First-principles data

r2SCAN run on Co3 Cu4 Ni3 (space group P3m1), Ir on the Co site (next to 9 Co and 3 Cu), x_Ir = 11.1% finished: lattice parameter a = 2.498 Å, lattice parameter c = 20.54 Å, average of the 12 shortest interatomic distances from the doping site = 2.525 Å, per-atom volume change ΔV/V0 = 1.678 %
rev-vdW-DF2 run on Mo1 S3 Te1 W1 (space group Pm) finished: direction-averaged hole mass mh (harmonic mean) = 1.004 m0
HSE06 run on CsAlSe2 (space group Ama2), (110) surface, 8.3 Å film finished: ionisation energy = 5.60 eV
r2SCAN run on Hf1 Nb2 Si2 Zr1(100) (space group I4mm), thickness t = 7.6 Å finished: calculated VBM–CBM gap = 0.00 eV
PBEsol run on In1 Mg1 Rh1 Zr1(110) (space group F-43m), thickness t = 4.6 Å finished: calculated VBM–CBM gap = 0.00 eV
SOGGA run on La2 Ni1 O6 Pt1 (space group C2/m), Al on the Ni site, 1 in every 4 substituted (remark: not the ground state) finished: calculated largest gap near EF = 0.390 eV, calculated energy gap between occupied and unoccupied states = 0.000 eV
HSE06 run on Ag1 Sb1 Sn2 (space group R-3m) (remark: doubtful: it includes the strain energy of another functional's geometry) finished: formation energy per atom = 0.13 eV atom⁻¹
LDA run on Ag1 In1 Ni2(10-10) (space group P-3m1), thickness t = 5.8 Å finished: DOS near EF (about ±0.2 eV) = 1.039 states/eV per atom
PET-MAD-S 1.6 (machine-learned potential) run on Ru1 Sn3 Sr1 (space group I4mm), Al on the Sn site (6-fold site), 1 in every 15 substituted finished: substitution energy = -0.02 eV
PET-MAD-S 1.6 (machine-learned potential) run on Al3 Cu2 (space group P-3m1), Ge on the Cu site, 1 in every 12 substituted finished: substitution energy = 1.93 eV
PBEsol run on Pb2Sn4S3Se3 (space group P-3m1), (10-10) surface, 7.2 Å film finished: specific surface energy = 0.37 J/m2
r2SCAN run on MoSi2-type Ti2Pd(101), thickness t = 8.8 Å finished: nearest-neighbor distance averaged over all atoms = 2.667 Å, slab thickness between the outermost nuclei = 7.593 Å, separation of the closest pair of atoms = 2.651 Å